Task: estimate the ωB97X-D3(BJ) result for gaseous PN⁺ (doublet, cation of: phosphorus mononitride).
Answer: P–N interatomic distance 1.468 Å